Task: estimate the PBEsol result for ZrTiSi2 (Pmn21, orthorhombic) ([001] axis strained uniaxially by -3%).
Answer: V/N 15.7 Å3/atom

Q: What does PBE give for a two-dimensional crystal of Mo2SeTe3 (uniaxial ε = -1% along the shortest lattice translation)?
A: The calculated VBM–CBM gap is 1.16 eV.

Q: What does PBEsol give for a two-dimensional crystal of PdNb2Te6 (under an in-plane biaxial strain of +0.75%)?
A: The electron work function is 4.67 eV.

Task: estimate the PBEsol result for sulvanite Cu3VS4.
Answer: lowest optical phonon frequency at Γ (imaginary shown as negative) 93.53 cm^-1